Computed values

In3CrO6 in R-3
functional: r2SCAN+U+rVV10
B0: 184 GPa

CdC4N2H10Cl4F6 in C2/c
functional: r2SCAN+rVV10
B0: 17 GPa